DFT results

Q: What does DFT (r2SCAN) give for Hf4MnIn3 (space group P4/mmm)?
A: The bare Drude plasma energy is 4.18 eV, the minimum Drude plasma frequency over polarization directions is 2.57 eV, the lowest plasmon frequency is 14.30 eV, the solar absorptivity of the opaque material is 45 %, the daylight transmittance of a 10 nm film is 27 % and the hyperbolic bandwidth is 0.00 eV.